Simulation summary

| crystal | theory | result |
|---|---|---|
| Mo(CH3NCH2)(N(CH3)2) adsorbed on Si-terminated hexagonal MoSi2(10-11) | rev-vdW-DF2 | closest Mo(ads)–Si(surf) contact 2.50 Å; nearest-neighbor distance from adsorbate Mo to surface Mo 3.39 Å; closest N(ads)–Si(surf) contact 1.87 Å; Mo–C bond distance in the adsorbate 2.15 Å; r_max(Mo–N), adsorbate-internal bonds 2.16 Å; r_max(C–N), adsorbate-internal bonds 1.47 Å |
| Mo(CH₃C(CH₂)(CH₃)N) adsorbate on Mo₅Si₃(110) with Si termination | rev-vdW-DF2 | closest Mo(ads)–Si(surf) contact 2.42 Å; nearest-neighbor distance from adsorbate Mo to surface Mo 2.79 Å; closest N(ads)–Mo(surf) contact 2.06 Å; Mo–C bond distance in the adsorbate 2.13 Å; intra-adsorbate C–C bond length 1.53 Å; Mo–N bond distance in the adsorbate 2.25 Å |